Compound  Symmetry  Case  Method  Remark  Result
ordered Hf₀.₇₅Zr₀.₂₅C  R3̄m, no. 166  -2.25% uniaxial strain parallel to [0001]  PBE  -  volume 12.5 Å³ per atom
Cu₆InAuS₄  R3̄, no. 148  -  PBEsol  -  density 7.066 g/cm³; mean distance to the nearest neighbour 2.410 Å; lattice constant a 5.713 Å; lattice constant c 20.48 Å; mean distance from the Cu site to its 8 nearest neighbours 2.629 Å
ordered Mg₀.₅Zn₀.₅O  Cm, no. 8  ordering with Cm symmetry, 50% of pairs unlike  rigid-ion Morse (force field)  -  volume 11.8 Å³ per atom
Mg₂HgSeTe₂  P3m1, no. 156  -  PBEsol  doubtful  mean electronic relative permittivity 8.274; long-wavelength refractive index (mean over directions) 2.877